Computed values

| Formula | System | Theory | Remark | Result |
|---|---|---|---|---|
| reaction SiCl* + H* → HCl* + Si* on Co/Si-terminated CoSi(100) precovered with 16.2 Si per nm² | 1.17 nm² cell | harmonic transition-state theory on r2SCAN+rVV10//rev-vdW-DF2 | the same calculation in rev-vdW-DF2 missed its lab check on clean surfaces' barriers; the surface itself rearranges; the layer rearranges into a lower form than its reference; the barrier may be far too high, as the path may not begin at the reactant's lowest pose; the layer is metastable; the slab's lower magnetic state isn't used | base-10 logarithm of the per-site reverse rate constant in s⁻¹ at 300 °C and unit coverages 2.8 |
| an isolated pair of neutral Zn and Os atoms | lowest electronic state found, classical scattering by the repulsive part of the potential, Zn striking Os at rest, by laboratory energy | scalar-relativistic r2SCAN | not checked against measurements | elastic stopping cross section at 134 eV 225 eV Å²; elastic stopping cross section at 403 eV 434 eV Å²; elastic stopping cross section at 1344 eV 833 eV Å²; elastic stopping cross section at 4031 eV 1420 eV Å² |
| clean (100)-oriented TiN surface | C atom (bonded to 3 H and N; one of 6 alike) of intact adsorbed SiH(NMe2)3, coverage 0.86 per nm² | r2SCAN ΔSCF on r2SCAN+rVV10 geometries | its lab check passed, but had no case like this; the hole is probably overscreened in this small cell | C 1s core-electron binding energy (CEBE) from E_F on a scale anchored to one measured line 286.65 eV |
| gas-phase reaction Hf(vinyl)4 → HfH(vinyl)3 + C2H2 | - | r2SCAN-D4//ωB97M-V | not checked against measurements; the saddle lies below the separated products | single-step barrier height in enthalpy at 298 K 174.0 kJ/mol |
| amorphous indium gallium oxide with an atomic In:Ga ratio of 1:2 | O atom (bonded to 2 In and 1 Ga; 2.62 Å from the defect) at interstitial H (charge -1; as H on metal; nearest metals In at 1.8 Å, In at 2.0 Å, Ga at 2.8 Å, In at 3.0 Å and In at 3.6 Å) | LAK on r2SCAN geometries | such values missed their lab check; a learned potential made the glass; usually not the lowest form at this charge; includes a lasting rearrangement of the glass | ¹⁷O quadrupole coupling constant (C_Q) 4.10 MHz |
| N_O defect in a-In-Zn-O (In/Zn = 1/2) | at an O site originally bonded to In at 2.11 Å, In at 2.13 Å, In at 2.26 Å, In at 2.32 Å | DD-PBE0 | a learned potential made the glass; not checked against measurements, and a related check on crystals missed; a single hole may be bound too weakly; one site in one model; includes a lasting rearrangement of the glass | effective two-electron correlation energy (U_eff) -1.27 eV |
| methylated amorphous SiO2 (a model of SiOCH), with 2.8 Si-CH3 and 1.4 OH per nm² | reaction O-H* + Ru(EtCp)(NC4H4) → O-Ru(EtCp)* + pyrrole (Ru(EtCp)(NC4H4) = (ethylcyclopentadienyl)(pyrrolyl)ruthenium) at a full inhibitor layer of bis(dimethylamino)dimethylsilane (bound by SiMe2(NMe2)2 + H* → SiC4H12N* + C2H7N; 0.7 per nm²), 1.45 nm² cell | r2SCAN+rVV10 | not checked against measurements; from a constrained structure, not a true saddle; one patch of a glass that a learned potential made; the slab may have a lower form; the true top may be higher | ΔE_TS (vs. separated reactants) 0.52 eV; E_a from the adsorbed state 1.22 eV; ΔE‡ shift of the TS level by the inhibitor (inhibited − uninhibited, best site on each) 0.37 eV |
| non-crystalline Al2O3 carrying 7.2 fluorine atoms per nm² of surface | surface Al atom (bonded to 2 F and O, and to F of the adsorbate; 0.2 Å below the adsorbate-free surface's top heavy atom) beside intact adsorbed BF3, coverage 0.90 per nm² | r2SCAN on r2SCAN+rVV10 geometries | one small patch, and a learned potential made the glass; the surface is metastable, as it has a lower form; a bond of the surface opens | net Bader charge of the aluminum atom in the ground state 2.51 e; Bader charge of Al with the core hole (hole charge included) 3.05 e |